Calculated properties

We ran HSE06 on r²SCAN geometries on an O vacancy holding one H (charge 0; as H on metal; the missing O was bonded to 4 In; nearest metals In at 2.1 Å, In at 2.1 Å, In at 2.1 Å, In at 2.6 Å and In at 2.9 Å) in amorphous indium gallium zinc oxide with an atomic ratio of In:Ga:Zn = 3:2:1 (remark: not checked against measurements; a learned potential made the glass; it may ionize in a larger cell; this form is never the stable one in HSE06) and found that its second-moment width √M_2 of the full In, Ga and H ESR hyperfine envelope is 361.2 mT, its square root of the second central moment of the full EPR spectrum due to In, Ga and H hyperfine interactions without the nucleus contributing most is 205.0 mT and its spin participation number divided by the number of atoms in the cell (N ≈ 170) is 0.042.

We ran HSE06 hybrid DFT on a pair made of Zr substituting for Al and N substituting for O (Zr_{Al}–N_{O}) in sapphire (alumina) (charge +1, spin 1/2, about C1 symmetry, nucleus: Al with 5 O at 1.81 to 2.03 Å and 1 N at 1.93 Å, 1.93 Å from the atom with the most spin) (remark: the isotropic part lacks core polarization) and found that its smallest-magnitude principal value of the ²⁷Al hyperfine tensor is -20.3 MHz, its ²⁷Al principal hyperfine constant A_ii (middle in magnitude) is -24.3 MHz and its largest-magnitude principal value of the ²⁷Al hyperfine tensor is -24.4 MHz.

We ran RPBE on rescaled r²SCAN geometries on the interstitial-substitutional O-S pair (S on the Ru site) in ruthenium (Ru) in P63/mmc, hexagonal (96-atom host supercell) (remark: not checked against measurements; the interaction reaches far, so further shells and periodic images may matter) and found that its binding energy (most stable structure identified, positive for attraction and negative for repulsion) is 1.266 eV.

When Ni substituting for Si (Ni_{Si}) in zinc blende Si0.5Ge0.5 (chemically ordered alloy, most stable configuration at every charge state) is calculated with r2SCAN meta-GGA (remark: the same atoms are lower as another defect; the spin is unsure; not checked against measurements), the charge-state transition level (0/1−) referenced to the VBM is 0.38 eV, the dε(0/-1)/dP, referenced to the VBM is -5 meV/GPa and the pressure derivative of the (0/-1) level depth below the conduction-band minimum is -13 meV/GPa.

We ran HISS on Al on Si's site next to Ge on Si's site in α-quartz SiO2 in P3221 (net spin 2 μB at charge +1 and 1 μB at charge 0, in a metastable form at charge +1) (remark: the pair isn't bound at some charges; the carrier changes its orbital on the way; such barriers missed their lab check, and real ones can be far lower) and found that its height of the crossing point above the initial-state minimum in the configuration coordinate diagram, hole capture at q = 0 is 0.13 eV.

We ran DD-r²SCAN on a pair made of the Al vacancy and Ca substituting for Al (V_{Al}–Ca_{Al}) in aluminum nitride (AlN) (net spin moment: 1 μB for charge -1, 2 μB for charge -2, metastable defect configuration for charge -2) (remark: the pair isn't bound at some charges; such values missed their lab check) and found that its vertical emission energy for radiative capture of an electron by the defect in charge state -1 is 0.70 eV, its vertical excitation energy from the defect level to the CBM, initial charge state -2 is 3.30 eV, its vertical emission energy for radiative hole capture at charge state -2 is 3.34 eV and its vertical optical transition energy for hole ionization at q = -1 is 5.95 eV.

When a slab of hexagonal wurtzite Al0.86Sc0.14N(0001) in contact on both sides with the (0001) surface of short-circuited titanium electrodes (thickness: 8 cation planes, alloy ordering: zigzag chains of the minority cation, electrodes: hcp Ti strained to the film, domain state: single) is calculated with RPBE on r²SCAN+rVV10 geometries (remark: the same calculation in HSE06 missed its lab check; an interface reacted), the electron injection barrier at the electrode from which the polarization points away is 0.70 eV, the Φ_n (P pointing toward the interface) is 1.72 eV, the Schottky barrier for holes Φ_Bp (P away from the contact) is 2.83 eV and the E_F − E_V at the interface that the polarisation points towards is 1.81 eV.

When the Na interstitial (Na_{i}) in rhombohedral bismuth selenide is calculated with HSE06 + a hydrogenic model with r²SCAN's band mass (remark: a lower state may be missing; spin-orbit coupling matters here, and is left out; this method missed its lab check), the charge-state transition level (1+/0) referenced to the VBM is 0.84 eV and the charge-state transition level (1+/0) under the CBM is 0.00 eV.

We ran PBEsol on r²SCAN+rVV10 geometries on a shorted capacitor of wurtzite Al0.67Sc0.33N (0001) between Mo(110) electrodes (8 cation planes thick, ordered alloy with zigzag chains of the rarer cation, bcc Mo strained to fit the film, abrupt single-domain model, with Al in place of the metal of the electrode's first plane at its top interface) (remark: not checked against measurements; an electrode reconstructed; such voltages were far off in lab checks, mostly with the wrong sign) and found that its top-minus-bottom electron barrier asymmetry at D = 0, expressed as a voltage is -0.21 V.

When an In atom (bonded to 6 O at 2.07 to 2.38 Å) in amorphous In-Zn-O with In:Zn = 5:1 (no defects, quench #4) is calculated with HSE06 on r²SCAN geometries (remark: such values missed their lab check, which had only other elements; a learned potential made the glass), the ¹¹⁵In NMR quadrupolar coupling parameter C_Q is 199 MHz.

When one He atom on free-standing monolayer 1H-MoS2 with a vacancy of one Mo and three of its S neighbours (cut from the upper face) is calculated with RPBE-D3(0) on r²SCAN+rVV10 geometries (remark: r2SCAN+rVV10 missed its lab check on the few such cases measured; the defect has reconstructed, with an atom moved to another site; partly strain, at r2SCAN+rVV10's lattice constant), the permeation transition-state energy relative to the gas phase is 2.01 eV and the ΔE‡ for permeation from the upper-side physisorbed minimum is 2.03 eV.

When Ga in place of one Ti atom 3.1 Å below the Si/Ti-terminated TiSi(210) surface (axes b < c < a, Ga relaxes off the site) is calculated with RPBE on rescaled rev-vdW-DF2 geometries (remark: the same calculation in rev-vdW-DF2 missed its lab check on pure metals), the E_form(Ga_Ti) with respect to GaH3(g) − 3/2 H2(g) and solid Ti is 1.84 eV and the solute segregation energy (zero at the corresponding site 5.1 Å deep, negative where this site is more stable) is -0.46 eV.

We ran G0W0@ωB97X-D3(BJ)//ωB97X-D3(BJ) on gaseous Ni(OAc)2 (name: bis(acetato)nickel) (remark: not checked against measurements; a ground state's spin is unsure) and found that its electron binding energy of occupied level 7, numbered downward from the highest with degenerate levels taken together is 11.6 eV, its electron binding energy of occupied level 8, numbered downward from the highest with degenerate levels taken together is 12.0 eV, its electron binding energy of occupied level 9, numbered downward from the highest with degenerate levels taken together is 12.3 eV, its electron binding energy of occupied level 10, numbered downward from the highest with degenerate levels taken together is 12.5 eV, its electron binding energy of occupied level 11, numbered downward from the highest with degenerate levels taken together is 12.7 eV and its electron binding energy of occupied level 12, numbered downward from the highest with degenerate levels taken together is 13.1 eV.

We ran r2SCAN meta-GGA on an O atom (bonded to 3 Hf at 2.02 to 2.20 Å; 2.4 Å from the defect's centre; 3.2 Å into the monoclinic HfO2(001) from the electrode's outer plane) at an O vacancy (0.9 Å outside the electrode's outer plane) in a stack of monoclinic HfO2(001) slab contacted on both sides by TiN(111) (remark: one small model of the interface) and found that its O Bader charge (ground state) is -1.35 e and its increase in electron population on the core-hole atom from states within about 1 eV of the Fermi energy is 0.00.

When an ordered monolayer of the thiol C11H24OS (R-SH → RS* + ½ H2, R = 11-hydroxyundecyl) on bare RuAl(110) surface (coverage 3.19 molecules nm⁻², 2 per surface cell) is calculated with optB88-vdW on rev-vdW-DF2 geometries (remark: not checked against measurements; r2SCAN+rVV10's magnetism here may be an artefact), the monolayer formation energy per molecule from the uncoated substrate and the vapor (negative values favorable) is -3.32 eV.

We ran r2SCAN meta-GGA on a pair made of N substituting for O and Al substituting for Y (N_{O}–Al_{Y}) in cubic yttrium oxide in Ia-3, cubic (charge state +4, C1 symmetry) and found that its mean N–O distance (defect N to 2 O neighbours) is 1.352 Å, its mean Al–O distance (defect Al to 3 O neighbours) is 1.747 Å and its net spin magnetic moment is 1 μ_B.

When C substituting for Si at the coincidence interface of tetragonal MoSi2(110) with TiN(001) (one solute atom per 1.06 nm², matched at 6:12 surface cells, rotated by 1.7°, TiN strained by 2.7% and -3.8%) is calculated with r2SCAN meta-GGA (remark: this method missed its lab check; an idealized interface, with no sites tried inside the TiN), the Rice-Wang change in cleavage work per impurity atom (negative when embrittling), impurity left on the TiN side of the cleaved interface is 1.78 eV and the change in interfacial work of separation ΔW_sep per area, solute on the TiN side after fracture is 0.27 J m⁻².

We ran DFT (PBEsol) on monoclinic HfO2 (space group P21/c) in which lanthanum substitutes for 12.5% of the cations, filling one by one consecutive cation layers normal to b of the polar phase, and 3.12% of the oxygen sites are left empty to compensate (Hf28La4O62 supercell, zero stress) (remark: not checked against measurements) and found that its shortest axis of the pseudocubic unit cell is 5.177 Å, its intermediate pseudocubic lattice constant is 5.204 Å and its longest pseudocubic lattice parameter is 5.311 Å.

When the reaction Al-O + H2 → Al-H + H-O of one molecule with one Al-O bond in Al2SiO5 in non-crystalline form (for the bond that gave the lowest TS in the search) is calculated with rev-vdW-DF2 on r²SCAN+rVV10 geometries (remark: barely checked against measurements; a learned potential made the glass; probably about 0.2 eV too low, to judge by coupled cluster on molecules; the search is unsure in glasses with a metal), the transition-state energy above the molecule's lowest state beside the bond is 0.96 eV.

When a pair made of Al substituting for Hf and Al substituting for Hf (Al_{Hf}–Al_{Hf}) in monoclinic hafnium oxide in P21/c, monoclinic (spin-1/2 center with charge -1 and roughly C1 symmetry) is calculated with DD-PBE0 on HSE06 geometries (remark: this charge is never the stable one), the total aluminum spin population is -0.01 electrons, the total hafnium spin population is -0.01 electrons and the total oxygen spin population is 1.02 electrons.

We ran HSE06 hybrid DFT on a pair made of Sc substituting for Ga and Mn substituting for Ga (Sc_{Ga}–Mn_{Ga}) in gallium nitride (GaN) (charge +2, spin 1, about Cs symmetry, nucleus: N with 1 Mn at 1.80 Å and 3 Ga at 2.04 Å, 1.8 Å from the atom with the most spin, mean of 2 alike) and found that its isotropic hyperfine parameter A_iso of ¹⁴N is -3.25 MHz, its ¹⁴N dipolar HFCC A_dip (A∥ = A_iso + 2A_dip) is -2.48 MHz, its ¹⁴N NQCC is 1.27 MHz, its EFG asymmetry (V_xx − V_yy)/V_zz is 0.16, its integrated spin magnetization in the atom's Voronoi volume is -0.072 electrons and its s-orbital spin population in the atom's PAW sphere is -0.004 electrons.

We ran rev-vdW-DF2 with HSE06 band edges on Ir substituting for Ge (Ir_{Ge}) in ordered GeSe0.25S0.75 in P-1, triclinic (ordered alloy, Wyckoff site 2i with 2 S and 1 Se neighbors at an average distance of 2.48 Å, chemical potentials of the pure elements) (remark: not checked against measurements) and found that its ΔH_f (E_F = E_VBM + E_g/2) is 1.31 eV and its favored charge state for the Fermi level at the gap center is -1 e.

We ran r²SCAN-D4//ωB97X-D3(BJ) on the gas-phase dissociative ionization e⁻ + ZnMe(NMe2) → ZnMe + NMe2⁺ (rearranged) + 2 e⁻ (remark: not checked against measurements) and found that its thermochemical threshold at 0 K is 8.74 eV.

When a pair made of W substituting for Hf and Sc substituting for Hf (W_{Hf}–Sc_{Hf}) in ordered Hf0.5Zr0.5O2 in Pc, monoclinic (polar orthorhombic phase, Hf and Zr in alternate (001) planes, charge +1, atom: W with 7 O at 1.81 to 2.21 Å, part of the defect) is calculated with HSE06 ΔSCF on r²SCAN geometries (remark: such values missed their lab check, which had only other elements), the W 4f XPS chemical shift vs. W on the Hf site (q = +2) is -0.19 eV.

When the second transition state in the aqueous cleavage of the Ge-Ge bond of GeH3-GeH3 (a cluster model of germanium) by NH2O⁻ (3 further explicit waters, etchant at 1 mol/L, direct path with no adduct; at this point: Ge-O forms and H transfer) is calculated with ωB97M-V/SMD//B3LYP-D4, the IAO partial charge of the central Ge is 0.78 e, the leaving Ge atom charge (IAO) is -0.06 e and the WBI of the forming Ge–O bond is 0.29.

We ran r²SCAN+rVV10 on r²SCAN geometries on Mo_i in amorphous TeO2 (net charge +6, Fermi energy at midgap, cell average over ground-state sites) (remark: not checked against measurements; a learned potential made the glass) and found that its dissolution energy relative to bulk Mo is -0.46 eV and its solution energy relative to an isolated Mo atom is -6.44 eV.

We ran PBE0-D3(BJ)/SMD//B3LYP-D4 with no outer waters on the reaction [Fe(H2O)6]³⁺ + C6H12NO4⁻ ⇌ [Fe(C6H12NO4)(H2O)2]²⁺ + 4 H2O in aqueous solution (ligand, in any protonation state: bicinate) (remark: the same calculation in ωB97M-V/SMD missed its lab check; the method's mean absolute error on like measurements is 10.0 log units) and found that its binding constant expressed as log10 K at 25 °C is 27.3.

We ran r2SCAN meta-GGA on an O atom (bonded to 3 Ga at 1.86 to 1.95 Å) (the lower in coupling of 2 such) in am-Ga2O3 (no defects, quench #6) (remark: such values missed their lab check; a learned potential made the glass) and found that its electric quadrupole coupling constant C_Q of the O-17 nucleus is 6.06 MHz and its electric-field-gradient (EFG) asymmetry η is 0.53.

We ran r2SCAN meta-GGA on vacancy-assisted Cr migration in gold (Au) in Fm-3m, cubic (substituting for Au, as a complex with a vacant Au site) (remark: this method missed its lab check on differences between solutes) and found that its activation energy for diffusion including vacancy formation, thermal equilibrium vacancies is 1.23 eV and its activation energy for diffusion with a frozen-in vacancy concentration is 0.80 eV.

When aqueous-phase [MoO2(C2HO4)2(C2H2O4)] (distorted octahedral, singlet, ligand bound by 4 carboxyl O, protonated at carboxyl O ×4; ligand, in any protonation state: oxalate) is calculated with ωB97M-V/SMD//B3LYP-D4 with no outer waters, the q_IAO(Mo) is 1.87 e, the IAO charge on the C2H2O4 ligand is 0.07 e, the mean q_IAO per C2HO4 ligand is -0.47 e, the mean intrinsic atomic orbital (IAO) charge per oxo group is -0.50 e and the charge of the most positive hydrogen atom in the intrinsic atomic orbital basis is 0.458 e.

When a Ga atom (bonded to 4 O at 1.79 to 1.91 Å) (the lower in coupling of 2 such) in amorphous In-Ga-O with In:Ga = 1:5 (no defects, quench #4) is calculated with HSE06 on r²SCAN geometries (remark: such values missed their lab check; a learned potential made the glass), the NQCC C_Q for Ga-71 is 20.8 MHz.

We ran G0W0@ωB97X-D3(BJ)//ωB97X-D3(BJ) on gaseous SiH3Me (name: methylsilane) and found that its electron binding energy of occupied level 1, numbered downward from the highest with degenerate levels taken together is 11.9 eV, its electron binding energy of occupied level 2, numbered downward from the highest with degenerate levels taken together is 12.4 eV, its electron binding energy of occupied level 3, numbered downward from the highest with degenerate levels taken together is 14.7 eV and its electron binding energy of occupied level 4, numbered downward from the highest with degenerate levels taken together is 17.7 eV.